First-principles data

formula, space group, system, functional, remark, result
B19 PtV, "Pmma, orthorhombic", "uniaxial [010] strain of +1.6%, laterally clamped", r2SCAN+SOC, -, "density of states within about 0.2 eV of the Fermi level 0.978 states/eV per atom; mean Fermi velocity 3.040 10⁵ m/s; energy relative to the unstrained cell 5.732 meV/atom; uniaxial stress, positive in tension 8.059 GPa"
AuTa₂, "Fmmm, orthorhombic", constrained to the Ta₂Pd lattice, PBEsol, without LO-TO splitting, top optical phonon 201 cm⁻¹